Formula & Symmetry & System & Functional & Calculated band gap [eV] & lab value \\
\hline
GaAl$_{4}$P$_{4}$As & R3m & P = 8 GPa & DFT (LDA) & 1.13 & - \\
Sn$_{5}$O$_{6}$ & P2$_{1}$/c & -2% uniaxial strain parallel to [001] & PBE+D3(BJ) & 1.64 & - \\
6H-CdI$_{2}$ & P-3m1 & - & HSE06@PBE & 2.98 & CdI2 (phase not stated): band gap 3.1 eV (bulk) \\
YTaO4 & P-4m2 & at 12 GPa & DFT-PBEsol & 2.28 & YTaO4 (phase not stated): optical gap 5.1 eV (undoped, absorption and luminescence spectra) \\
Hf3Mo3Sn2 & R32 & -2.4% biaxial strain in the (11-20) plane & MS2 & 0.00 & - \\
Sr$_{2}$ZrTiO$_{6}$ & P4mm & - & DFT-HSE06 & 3.38 & - \\
La$_{2}$ScAlO$_{6}$ & I4/m & - & LAK & 4.13 & - \\
ordered Hf$_{0.5}$Ti$_{0.5}$N & Pmmn & +1.5% biaxial strain in (001), no Poisson relaxation & WC & 0.00 & - \\
VZr$_{2}$S$_{3}$Se$_{3}$ & P3m1 & - & vdW-DF-cx & 0.00 & - \\
Cd4P2Se & P-6m2 & - & DFT (LDA) & 0.00 & - \\
AuInTe$_{2}$ & P-6m2 & - & LAK & 0.00 & - \\
Na$_{3}$LiNb$_{4}$O$_{12}$ & C2 & +1.5% biaxial strain in (001), no Poisson relaxation & DFT-PBEsol & 3.66 & - \\